First-principles data

| compound | space group | theory | remark | electrical conductivity per relaxation time σ/τ of the undoped material in its most conductive direction at 600 K [×10¹⁸ per Ω m s] | electrical conductivity per relaxation time σ/τ of the undoped material in its most conductive direction at 900 K [×10¹⁸ per Ω m s] | relaxation-time-normalized conductivity at 600 K (undoped, second-highest principal value) [×10¹⁸ per Ω m s] | relaxation-time-normalized conductivity at 900 K (undoped, second-highest principal value) [×10¹⁸ per Ω m s] | undoped electrical conductivity normalised by relaxation time τ (third principal axis, 600 K) [×10¹⁸ per Ω m s] | undoped electrical conductivity normalised by relaxation time τ (third principal axis, 900 K) [×10¹⁸ per Ω m s] |
|---|---|---|---|---|---|---|---|---|---|
| Li2NbO3 | No. 12 | r2SCAN + SOC | The undoped crystal's own electrons and holes change the coefficient by 10 μV/K or more up to 10¹⁸ per cm³ at 600 K and up to 10¹⁹ at 900 K, and the second set's often at heavier doping and lower temperature too. Those values hang on the gap, and on giving electrons and holes the same relaxation time. r2SCAN usually makes a gap too narrow. HSE06 gives these bands a gap of 1.64 eV | 0.0067 | 0.14 | 0.0049 | 0.097 | 0.0044 | 0.093 |